Calculated properties

ordered Ba₀.₅Sr₁.₅MgSb₂ (#8) by r²SCAN (remark: without LO-TO splitting) → top optical phonon 250 cm-1
PbGe₂Te₃ (#8), under biaxial strain of +1% in the (001) plane by r²SCAN → energy relative to the unstrained cell 0.875 meV/atom, mean in-plane stress, positive in tension 0.464 GPa
MnPd₂Pt (#123) by r²SCAN → lowest optical phonon at the zone centre (negative if imaginary) 127.7 cm⁻¹
2H-vanadium ditelluride by HSE → calculated band gap 0.00 eV